First-principles data

Compound  Symmetry  System  Method  Result
CaAuZn2Ge  I4mm  -  r2SCAN  DOS near E_F (about ±0.4 eV) 0.307 states/eV per atom
Na3TeF  R-3m  As incorporated on the Te sublattice (As_Te), 1 in every 7 substituted  HSE06  calculated width of the largest electronic gap close to E_F 1.726 eV; calculated electronic gap between occupied and empty levels 0.999 eV; total magnetic moment per cell 1 μ_B; largest single-site spin moment (m_max) 0.320 μ_B